Task: estimate the CCSD(T)//ωB97X-D3(BJ) result for the gas-phase dissociative ionization e⁻ + Mo(O)EtCl → MoOCl⁺ + C2H5 + 2 e⁻ (remark: not checked against measurements; some of this molecule's thresholds have a large triples correction; a ground state's spin is unsure).
Answer: thermodynamic threshold (T = 0 K) 11.04 eV

Task: estimate the r²SCAN-D4//ωB97X-D3(BJ) result for the SnH(AsH<sub>3</sub>) + H⁺ + 2e⁻ channel in the electron ionization of gas-phase SnH<sub>2</sub>(AsH<sub>3</sub>) (remark: not checked against measurements).
Answer: thermodynamic threshold (T = 0 K) 16.20 eV

Task: estimate the CCSD(T)//ωB97X-D3(BJ) result for the gas-phase ion-pair formation e⁻ + AuCl(C2H4) → Au(C2H4)⁺ + Cl⁻ + e⁻ (remark: not checked against measurements).
Answer: thermodynamic threshold (T = 0 K) 7.74 eV

Q: What does PBE0-D3(BJ)//ωB97X-D3(BJ) give for the process e⁻ + S(NH<sub>2</sub>)<sub>2</sub> → H<sub>2</sub>NS⁻ + NH<sub>2</sub> (DEA, gas phase) (remark: not checked against measurements)?
A: The thermodynamic threshold (T = 0 K) is 1.55 eV.

Task: estimate the ωB97M-V//ωB97X-D3(BJ) result for the gas-phase dissociative ionization e⁻ + HfPhCl3 → HfPhCl2 + Cl⁺ + 2 e⁻ (remark: not checked against measurements).
Answer: thermodynamic threshold (T = 0 K) 18.38 eV

Q: What does r²SCAN-D4//ωB97X-D3(BJ) give for the gas-phase dissociative electron attachment e⁻ + FeCp(SiH3)(CO) → Fe(SiH3)(CO)⁻ + Cp (remark: not checked against measurements; the double hybrid and the other functionals disagree)?
A: The thermodynamic threshold (T = 0 K) is 2.11 eV.

Q: What does B2GP-PLYP-D3(BJ)//ωB97X-D3(BJ) give for the CH<sub>2</sub>OH⁻ + CF<sub>3</sub> fragmentation channel in DEA to gaseous CF<sub>3</sub>CH<sub>2</sub>OH (parent molecule: 2,2,2-trifluoroethanol) (remark: not checked against measurements)?
A: The thermodynamic threshold (T = 0 K) is 4.28 eV.

Q: What does PBE0-D3(BJ)//ωB97X-D3(BJ) give for the process e⁻ + TaF<sub>5</sub>(PH<sub>3</sub>) → TaF<sub>4</sub>(PH<sub>3</sub>)⁻ + F (DEA, gas phase, product anion as loosely associated fragments) (remark: not checked against measurements)?
A: The thermodynamic threshold (T = 0 K) is 4.58 eV.

Q: What does CCSD(T)//ωB97X-D3(BJ) give for the gas-phase ion-pair formation e⁻ + AlMeI2 → AlI2⁻ + CH3⁺ + e⁻ (remark: not checked against measurements)?
A: The thermodynamic threshold (T = 0 K) is 10.56 eV.

Task: estimate the PBE0-D3(BJ)//ωB97X-D3(BJ) result for the gas-phase dissociative ionization e⁻ + Ge(SiMe3)Cl3 → GeCl3⁺ + SiMe3 + 2 e⁻ (remark: not checked against measurements).
Answer: thermodynamic threshold (T = 0 K) 11.85 eV

Task: estimate the PBE0-D3(BJ)//ωB97X-D3(BJ) result for the gas-phase dissociative ionization e⁻ + MeNH2 → CH3 + NH2⁺ + 2 e⁻ (parent molecule: methylamine).
Answer: thermodynamic threshold (T = 0 K) 14.59 eV

Q: What does ωB97M-V//ωB97X-D3(BJ) give for the gas-phase dissociative electron attachment e⁻ + Fe(CO)5 → Fe(CO)4⁻ + CO (remark: not checked against measurements; the double hybrid and the other functionals disagree)?
A: The thermodynamic threshold (T = 0 K) is -0.59 eV.

Q: What does CCSD(T)//ωB97X-D3(BJ) give for the gas-phase ion-pair formation e⁻ + AlH2(SMe) → AlH(SMe)⁺ + H⁻ + e⁻ (remark: not checked against measurements)?
A: The thermodynamic threshold (T = 0 K) is 9.77 eV.

Task: estimate the ωB97M-V//ωB97X-D3(BJ) result for the gas-phase dissociative electron attachment e⁻ + AlMe2(NHtBu) → AlMe(NHtBu) + CH3⁻ (remark: not checked against measurements).
Answer: thermodynamic threshold (T = 0 K) 3.63 eV

Task: estimate the PBE0-D3(BJ)//ωB97X-D3(BJ) result for dissociative electron attachment to gas-phase CHClBrI yielding CHClBr⁻ + I (remark: not checked against measurements).
Answer: thermodynamic threshold (T = 0 K) 0.48 eV

Task: estimate the PBE0-D3(BJ)//ωB97X-D3(BJ) result for ion-pair production in the gas phase (e + B(O)H → H⁺ + BO⁻ + e) (remark: not checked against measurements).
Answer: thermodynamic threshold (T = 0 K) 15.86 eV

Q: What does CCSD(T)//ωB97X-D3(BJ) give for the gas-phase EI fragmentation CBrI<sub>2</sub> + e⁻ → [CI<sub>2</sub>]⁺ + Br + 2e⁻ (remark: not checked against measurements)?
A: The thermodynamic threshold (T = 0 K) is 10.51 eV.

Task: estimate the PBE0-D3(BJ)//ωB97X-D3(BJ) result for gas-phase negative ion formation via e⁻ + SiH<sub>2</sub>F → SiH<sub>2</sub> + F⁻ (remark: not checked against measurements).
Answer: thermodynamic threshold (T = 0 K) 2.20 eV

Q: What does PBE0-D3(BJ)//ωB97X-D3(BJ) give for the gas-phase dissociative electron attachment e⁻ + GaMe2(tBu) → GaMe(tBu)⁻ + CH3 (remark: not checked against measurements)?
A: The thermodynamic threshold (T = 0 K) is 2.06 eV.

Task: estimate the r²SCAN-D4//ωB97X-D3(BJ) result for the gas-phase dissociative electron attachment e⁻ + GeH2Br2 → GeHBr2 + H⁻ (remark: not checked against measurements).
Answer: thermodynamic threshold (T = 0 K) 2.49 eV

Task: estimate the PBE0-D3(BJ)//ωB97X-D3(BJ) result for the electron-induced dipolar dissociation of gaseous CrO<sub>2</sub>F into O⁻ and CrOF⁺ (remark: not checked against measurements).
Answer: thermodynamic threshold (T = 0 K) 12.31 eV

Q: What does r²SCAN-D4//ωB97X-D3(BJ) give for the gas-phase dissociative ionization e⁻ + VO → V + O⁺ + 2 e⁻ (remark: not checked against measurements; a ground state's spin is unsure)?
A: The thermodynamic threshold (T = 0 K) is 20.81 eV.

Task: estimate the CCSD(T)//ωB97X-D3(BJ) result for gas-phase negative ion formation via e⁻ + SF<sub>2</sub>Cl → SFCl + F⁻ (remark: not checked against measurements).
Answer: thermodynamic threshold (T = 0 K) -1.34 eV

Task: estimate the ωB97M-V//ωB97X-D3(BJ) result for gas-phase negative ion formation via e⁻ + Ta(O)H → TaO + H⁻ (remark: not checked against measurements; a ground state's spin is unsure).
Answer: thermodynamic threshold (T = 0 K) 1.69 eV

Task: estimate the B2GP-PLYP-D3(BJ)//ωB97X-D3(BJ) result for the gas-phase dissociative ionization e⁻ + AsH2(NMe2) → AsH(NMe2) + H⁺ + 2 e⁻ (remark: not checked against measurements).
Answer: thermodynamic threshold (T = 0 K) 16.34 eV

Task: estimate the B2GP-PLYP-D3(BJ)//ωB97X-D3(BJ) result for the gas-phase dissociative ionization e⁻ + SiHEt → SiH⁺ + C2H5 + 2 e⁻ (remark: not checked against measurements).
Answer: thermodynamic threshold (T = 0 K) 10.69 eV

Q: What does CCSD(T)//ωB97X-D3(BJ) give for the electron-induced dipolar dissociation of gaseous InCl(PH<sub>3</sub>) into Cl⁻ and In(PH<sub>3</sub>)⁺ (remark: not checked against measurements)?
A: The thermodynamic threshold (T = 0 K) is 6.12 eV.

Q: What does B2GP-PLYP-D3(BJ)//ωB97X-D3(BJ) give for the gas-phase dissociative electron attachment e⁻ + SnMe3 → SnMe2 + CH3⁻ (remark: not checked against measurements)?
A: The thermodynamic threshold (T = 0 K) is 1.62 eV.

Q: What does B2GP-PLYP-D3(BJ)//ωB97X-D3(BJ) give for the gas-phase dissociative ionization e⁻ + SrMe → Sr + CH3⁺ + 2 e⁻ (remark: not checked against measurements)?
A: The thermodynamic threshold (T = 0 K) is 11.14 eV.

Q: What does PBE0-D3(BJ)//ωB97X-D3(BJ) give for the gas-phase dissociative ionization e⁻ + NbI2 → NbI⁺ + I + 2 e⁻ (remark: not checked against measurements; includes a large, rough spin-orbit shift)?
A: The thermodynamic threshold (T = 0 K) is 10.56 eV.

Task: estimate the ωB97M-V//ωB97X-D3(BJ) result for dissociative electron attachment to gas-phase OsO<sub>3</sub>F yielding OsO<sub>3</sub>⁻ + F (remark: not checked against measurements).
Answer: thermodynamic threshold (T = 0 K) 0.07 eV

Q: What does PBE0-D3(BJ)//ωB97X-D3(BJ) give for the gas-phase dissociative ionization e⁻ + GaHI → GaI⁺ + H + 2 e⁻ (remark: not checked against measurements)?
A: The thermodynamic threshold (T = 0 K) is 10.08 eV.